DFT results

Task: estimate the r²SCAN result for Mo2W5N7 (P-6m2) (+2% axial strain in the [0001] direction).
Answer: density of states N(E) averaged over approximately EF ± 0.4 eV 0.514 states/eV per atom, strain energy Es 5.993 meV per atom and σ_uniaxial (tensile > 0) 9.727 GPa